Computed values

At the PW91 level, Ga4ZnMgO8 [F-43m] shows a hole mass (harmonic mean over directions) of 2.238 m_e and an energy of mixing from MgGa2O4 and ZnGa2O4 in the Fd-3m structure of -1.546 meV/atom. According to WC, Ag2TaNbO6 [R3] has a hole mass (harmonic mean over directions) of 1.914 m_e. According to DFT-PBE, a two-dimensional crystal of germanium selenide has a hole mass (harmonic mean over directions) of 0.216 m_e. At the DFT (LDA) level, SnHfSi2O8 [Immm] shows a hole mass (harmonic mean over directions) of 1.528 m_e.